First-principles data

At the ωB97M-V/SMD//B3LYP-D4 with no outer waters level, the water-solvated [TeO(OH)$_2$(H$_2$O)] complex (seesaw, singlet) shows a Te–O(oxo) Wiberg bond order of 1.16, a smallest Wiberg bond order among the Te–OH bonds of 0.67, a maximum Te–OH Wiberg bond index of 0.70 and a Te–O(water) Wiberg bond order of 0.10.